Computed values

When intermetallic Ca<sub>2</sub>Mg<sub>3</sub>Au<sub>2</sub>Ga (Cm) is calculated with SevenNet-0 (machine-learned potential) (remark: without LO-TO splitting), the highest-frequency Γ mode without LO–TO splitting is 228 cm^-1.

When a (11-20)-oriented AlBAs<sub>2</sub> surface (R3m) (film thickness 3.7 Å) is calculated with r2SCAN+D3(BJ), the calculated E<sub>g</sub> is 1.33 eV.

When barium lutetium oxide (BaLu<sub>2</sub>O<sub>4</sub>) (I4<sub>1</sub>/amd) is calculated with DSH, the calculated largest E<sub>g</sub> near the Fermi energy is 5.916 eV and the calculated E<sub>gap</sub> (HOMO-LUMO) is 5.916 eV.

We ran r2SCAN+D3(BJ) on a neutral vacancy on the W sublattice (site 3 of 3) in W<sub>3</sub>MoSe<sub>7</sub>Te (Pm) (calculated in a cell of 24 atoms) and found that its calculated E<sub>gap</sub> (HOMO-LUMO) is 0.017 eV.

When the (0001) face of yttrium lutetium oxide (YLuO<sub>3</sub>) (R-3) (film thickness 9.9 Å) is calculated with HSE06, the calculated E<sub>g</sub>^dir is 3.742 eV.

When intermetallic Mg<sub>2</sub>Hf<sub>2</sub>Pt<sub>3</sub> (R-3m) is calculated with r2SCAN+D3(BJ)-ATM, the mean density of states in a window of roughly ±0.4 eV centred on E<sub>F</sub> is 0.411 states/eV per atom.

When a neutral Ag-on-Zn antisite defect in intermetallic Sc<sub>4</sub>Ag<sub>2</sub>ZnAl (R-3m) (32-site supercell, all Δμ = 0 relative to the elemental phases) is calculated with r2SCAN+SOC, the formation enthalpy is 0.19 eV.

We ran PBEsol on a neutral vacancy on the F sublattice (site 3 of 6) in a sheet of zinc bismuth fluoride (ZnBi<sub>2</sub>F<sub>12</sub>) (calculated in a cell of 30 atoms) and found that its out-of-plane distance between the outermost atoms is 8.122 Å, its average displacement of first-nearest-neighbor atoms away from the defect site is 0.679 Å and its largest displacement of a host atom is 2.281 Å.

We ran PET-OMat-S (machine-learned potential) on magnesium nickel silicide (Mg<sub>2</sub>NiSi) (P6<sub>3</sub>/mmc) and found that its atomic volume is 15.9 Å^3/atom.

We ran HISS on a (11-20)-oriented ordered Rb<sub>0.8</sub>K<sub>0.2</sub>H surface (R-3m) (film thickness 6.2 Å) and found that its valence band maximum below the vacuum level is 4.06 eV.

When Pd<sub>3</sub>AsSe (C2/m) is calculated with r2SCAN, the a-axis length is 15.37 Å, the cell parameter along the b axis is 3.596 Å, the c is 6.514 Å, the mass density is 8.774 g/cm^3, the mean distance to the closest neighbouring atom is 2.461 Å and the β (conventional cell) is 95.81 deg.

When a neutral vacancy on the Ti sublattice in titanium niobium carbide (TiNb<sub>3</sub>C<sub>3</sub>) (R3m) (calculated in a cell of 28 atoms) is calculated with r2SCAN, the mean density of states in a window of roughly ±0.4 eV centred on E<sub>F</sub> is 0.463 states/eV per atom.